Computed values

[DFT-r2SCAN] GaSb-I, complex of Ga on the Sb site and the H interstitial, charge -1, atom: Ga with 1 H at 1.71 Å and 3 Ga at 2.42 Å, part of the defect: Ga Bader charge q (ground state) = 0.20 e, Bader charge difference Δq of Ga (defective minus pristine crystal) = -0.11 e
[DFT-r2SCAN] zinc-blende GaAs, complex of Ga-site Sn and a vacant As site, defect charge of 0 (remark: the vacancy's electrons may be shared out unevenly): q_Bader(Ga) averaged over 2 atoms 4.3 Å from the defect center = 0.66 e, net Bader charge of one arsenic atom located 4.8 Å from the centre of the defect = -0.66 e, net Bader charge of one gallium atom located 5.1 Å from the centre of the defect = 0.65 e, net Bader charge of one gallium atom located 5.7 Å from the centre of the defect = 0.66 e
[DFT-r2SCAN] beta-Ga2O3 [C2/m], S on O's site next to a vacancy of Ga, charge -3, on the Ga site with 4 O at 1.84 to 1.87 Å, the Ga site with 4 O at 1.84 to 1.87 Å, the Ga site with 4 O at 1.84 to 1.87 Å and the O site with 3 Ga at 1.84 to 1.94 Å, atom: Ga with 5 O at 1.95 to 2.12 Å and 1 S at 2.23 Å, 2.2 Å from the defect: Ga Bader charge q (ground state) = 1.84 e, Bader charge difference Δq of Ga (defective minus pristine crystal) = -0.16 e
[DFT-r2SCAN] single interstitial Ga atom in a-Ru₅₀Zr₅₀, inserted into the largest voids, then relaxed, average over sites (remark: a learned potential made the glass): Bader effective charge of Ga at the easiest hop's saddle, positive for electron loss = -0.64 e, atoms-in-molecules (AIM) volume of Ga at the saddle of the easiest diffusion jump = 19.1 Å³, Ga magmom at the transition state of the easiest hop = 0 μB, d_NN(Ga) at the saddle point of the lowest-barrier hop = 2.45 Å
[r2SCAN on r2SCAN+rVV10 geometries] clean GaN(10-10) slab, surface Ga atom (bonded to 3 N, and to C of the adsorbate; 0.1 Å below the adsorbate-free surface's top heavy atom) beside intact adsorbed acetylacetone (enol), surface concentration Γ = 1.01 nm⁻² (remark: at best metastable, as a reacted form is lower): ground-state QTAIM charge of Ga = 1.54 e, atoms-in-molecules (AIM) charge on Ga with the core vacancy present and its charge counted = 1.80 e
[DFT-r2SCAN] orthorhombic Ni₂Si [Pnma, #62], Si-site Ga: Ga Bader charge = 0.40 e, magnetic moment on the Ga atom = 0 μB, relaxation volume = 2.2 Å³, nearest Ga–Ni separation = 2.35 Å
[r2SCAN+rVV10] h-BN monolayer, free-standing, with a 21.8° tilt grain boundary of 5- and 7-membered rings with like-atom N-N bonds, and one Ga atom, binding site reached from above the sheet: q_Bader(Ga) = 1.13 e, Hirshfeld magnetic moment of Ga = 0.72 μB, total spin magnetic moment = 1 μB, closest Ga–N distance = 1.85 Å
[DFT-r2SCAN] cubic OsAl [Pm-3m, #221], vacancy-mediated migration of Ga, occupying the Os lattice site, associated with a missing Os atom: Bader atomic charge of gallium in the transition-state configuration = -0.36 e, Ga magnetic moment at the saddle point = 0 μB, relaxation volume at the saddle point = 5.2 Å³, d_min(Ga-Al) at the TS = 2.65 Å, d_min(Ga-Os) at the TS = 2.80 Å
[DFT-r2SCAN] an extra Ga atom in amorphous Zr41Si11N48, relaxed from the largest voids, mean over sites (remark: a learned potential made the glass): Bader effective charge of Ga at the easiest hop's saddle, positive for electron loss = -0.25 e, atoms-in-molecules (AIM) volume of Ga at the saddle of the easiest diffusion jump = 21.2 Å³, Ga magmom at the transition state of the easiest hop = 0 μB, d_NN(Ga) at the saddle point of the lowest-barrier hop = 2.15 Å
[DFT-r2SCAN] zinc-blende GaP, Ga-site Be, charge -1, atom: Ga with 4 P at 2.35 to 2.37 Å, 3.8 Å from the defect: Ga Bader charge q (ground state) = 0.79 e, Bader charge difference Δq of Ga (defective minus pristine crystal) = -0.01 e
[DFT-r2SCAN] rutile (TiO₂), complex of Ti-site Ga and a vacant O site, charge +1, atom: Ga with 5 O at 1.86 to 1.97 Å, part of the defect: Ga Bader charge q (ground state) = 1.97 e
[DFT-r2SCAN] cubic Mo₃Al [Pm-3n, #223], vacancy-mediated migration of Ga, starting from Ga_Mo + V_Mo, lowest-energy pair with Ga moved to the Al site: Bader atomic charge of gallium in the transition-state configuration = -0.47 e, Ga magnetic moment at the saddle point = 0 μB, relaxation volume at the saddle point = -1.1 Å³, d_min(Ga-Mo) at the TS = 2.49 Å, d_min(Ga-Al) at the TS = 3.09 Å
[r2SCAN on r2SCAN+rVV10 geometries] clean NiSi(010) (Pnma setting, b the shortest axis), Ga atom (bonded to 3 Cl, and to Si of the surface) of intact adsorbed GaCl3, surface concentration Γ = 0.89 nm⁻² (remark: the thin slab distorts; the surface is metastable, as it has a lower form; partly dissociated, with a bond stretched by over 18%; at best metastable, as a reacted form is lower): ground-state QTAIM charge of Ga = 1.03 e, atoms-in-molecules (AIM) charge on Ga with the core vacancy present and its charge counted = 1.01 e, screening electrons gained by the adsorbate with the core hole (Bader count, which overstates charge transfer) = 0.90
[r2SCAN on r2SCAN+rVV10 geometries] uncovered (111) face of aluminum, Ga atom (in C4H10Ga; bonded to 2 C, and to 3 Al of the surface) of reacted GaEt3 (split into C4H10Ga (on Al) and C2H5 (on Al)), surface concentration Γ = 0.91 nm⁻² (remark: other products may be lower): ground-state QTAIM charge of Ga = 0.24 e, atoms-in-molecules (AIM) charge on Ga with the core vacancy present and its charge counted = -0.06 e, screening electrons gained by the adsorbate with the core hole (Bader count, which overstates charge transfer) = 1.23
[r2SCAN on r2SCAN+rVV10 geometries] clean In₀.₅Ga₀.₅As(110) slab, surface Ga atom (bonded to 3 As, and to N of the adsorbate; 0.6 Å below the adsorbate-free surface's top heavy atom) beside intact adsorbed NH3, surface concentration Γ = 0.69 nm⁻² (remark: the alloy is an ordered stand-in): ground-state QTAIM charge of Ga = 0.84 e, atoms-in-molecules (AIM) charge on Ga with the core vacancy present and its charge counted = 0.79 e